Computed values

compound; space group; case; method; remark; principal ⁶⁹Ga hyperfine value (smallest in size) [MHz]; principal ⁶⁹Ga hyperfine value (middle in size) [MHz]; principal ⁶⁹Ga hyperfine value (largest in size) [MHz]
wurtzite gallium(III) nitride; -; pair made of an As substitutional on N and a Ga vacancy defect, charge -2, spin 1/2, about Cs symmetry, nucleus: Ga with 4 N at 1.94 to 1.95 Å, 5.41 Å from the atom with the most spin, mean of 2 alike; HSE; the isotropic part lacks core polarization; 11.6; 11.8; 16.0
β-Ga2O3; C2/m; interstitial O, charge -1, spin 1/2, about Ci symmetry, nucleus: Ga with 4 O at 1.83 to 1.91 Å, 4.58 Å from the atom with the most spin, mean of 2 alike; HSE; "this charge is never the stable one; the isotropic part lacks core polarization"; -5.16; -6.33; -6.40
IGZO; P2/m, No. 10; pair made of an Al substitutional on Ga and the F interstitial, Ga and Zn ordered in rows, charge +2, spin 3/2, about C1 symmetry, nucleus: Ga with 5 O at 1.89 to 2.10 Å, 4.38 Å from the atom with the most spin; HSE; the isotropic part lacks core polarization; -31.3; -31.8; -34.1
cubic gallium(III) phosphide; -; Ga interstitial, charge 0, spin 1/2, about Cs symmetry, nucleus: Ga with 3 P at 2.30 to 2.43 Å and 1 Ga at 2.67 Å, part of the defect and with the most spin; HSE; "this charge is never the stable one; the state is in doubt; the isotropic part lacks core polarization"; 1678; 1681; 1920
zincblende gallium(III) arsenide; -; Ga vacancy defect, charge -2, spin 1/2, about C3v symmetry, nucleus: Ga with 4 As at 2.43 to 2.48 Å, 4.61 Å from the atom with the most spin, mean of 6 alike; HSE; "sensitive to the k-mesh; rough, as it's sensitive to the k-mesh; the isotropic part lacks core polarization"; -8.12; -8.47; -8.85